First-principles data

Task: estimate the hybrid DFT (HSE06) result for Pd₃AsSe (C2/m, no. 12) (remark: doubtful: it includes the strain energy of another functional's geometry).
Answer: formation energy from the elements -0.37 eV atom⁻¹

Q: What does hybrid DFT (HSE06) give for BaAu₂SnS₄ (I222, no. 23)?
A: The formation energy from the elements is -0.85 eV atom⁻¹.

Task: estimate the r2SCAN+D3(BJ) result for Bi₄TeSe₃S₂ (Cm, no. 8).
Answer: formation energy from the elements -0.43 eV atom⁻¹

Task: estimate the r2SCAN+SOC result for HfTaNb₂C₄ (R3m, no. 160) (remark: doubtful: it includes the strain energy of another functional's geometry).
Answer: formation energy from the elements -0.83 eV atom⁻¹

Task: estimate the SOGGA11 result for Sr₈Te₃Se₃ (C2/m, no. 12) (remark: doubtful: it includes the strain energy of another functional's geometry).
Answer: formation energy from the elements -1.55 eV atom⁻¹

Q: What does rVV10 give for a sheet of InSbSe (Pm) (1 layer)?
A: The formation energy from the elements is -0.18 eV atom⁻¹.

Task: estimate the MACE-MPA-0 (machine-learned potential) result for NbW2Mo (F-43m).
Answer: formation energy from the elements -0.08 eV atom⁻¹

Task: estimate the r2SCAN+SOC result for Zr₅TiC₆ (C2/m, no. 12) (remark: doubtful: it includes the strain energy of another functional's geometry).
Answer: formation energy from the elements -1.02 eV atom⁻¹

Q: What does DFT (r2SCAN) give for BaLaAu2Zn2 (P-3m1)?
A: The formation energy from the elements is -0.66 eV atom⁻¹.

Task: estimate the rMS-RPBEl result for Hf2Zr3Al (Amm2).
Answer: formation energy from the elements -0.13 eV atom⁻¹

Task: estimate the hybrid DFT (HSE06) result for Ti₂NbIn (Fm3̄m, no. 225) (remark: doubtful: it includes the strain energy of another functional's geometry).
Answer: formation energy from the elements -0.11 eV atom⁻¹

Q: What does SCAN+rVV10 give for HfZrSbAs (P6̄m2, no. 187) (remark: doubtful: it includes the strain energy of another functional's geometry)?
A: The formation energy from the elements is -0.97 eV atom⁻¹.

Task: estimate the r2SCAN+SOC result for Mg₂Rh₃Si (Cmmm, no. 65).
Answer: formation energy from the elements -0.76 eV atom⁻¹

Task: estimate the AM05 result for breyite (calcium metasilicate) (remark: doubtful: it includes the strain energy of another functional's geometry).
Answer: formation energy from the elements -3.00 eV atom⁻¹
Experimentally, it has a formation enthalpy of -1634.1 kJ/mol (wollastonite, 298 K).

Task: estimate the DFT (r2SCAN) result for Mg₃ZnW₄N₈ (C2/m, no. 12).
Answer: formation energy from the elements -0.94 eV atom⁻¹

Task: estimate the DFT (r2SCAN) result for La3UAs4 (Pm-3m).
Answer: formation energy from the elements -1.67 eV atom⁻¹

Task: estimate the PET-OMat-S (machine-learned potential) result for CaAuInGa (Cmc2₁, no. 36).
Answer: formation energy from the elements -0.55 eV atom⁻¹

Q: What does DFT (r2SCAN) give for Al₄GaP₃As₂ (Cm, no. 8)?
A: The formation energy from the elements is -0.66 eV atom⁻¹.

Task: estimate the hybrid DFT (HSE06) result for Hf₂NiZnN (P4/nmm, no. 129) (remark: doubtful: it includes the strain energy of another functional's geometry).
Answer: formation energy from the elements -0.87 eV atom⁻¹

Task: estimate the DFT (PBEsol) result for SrAuP (I4̄m2, no. 119).
Answer: formation energy from the elements -0.87 eV atom⁻¹

Task: estimate the SevenNet-0 (machine-learned potential) result for AcHO₂ (P2₁/m, no. 11).
Answer: formation energy from the elements -2.56 eV atom⁻¹

Q: What does WC give for Ga₅PAs₄ (I4̄m2, no. 119) (remark: doubtful: it includes the strain energy of another functional's geometry)?
A: The formation energy from the elements is -0.34 eV atom⁻¹.

Q: What does DFT (LDA) give for CsLiPbSe₂ (C2/m, no. 12) (remark: doubtful: it includes the strain energy of another functional's geometry)?
A: The formation energy from the elements is -1.01 eV atom⁻¹.

Q: What does hybrid DFT (HSE06) give for Ba₂CdSb₂ (Ibam, no. 72)?
A: The formation energy from the elements is -1.02 eV atom⁻¹.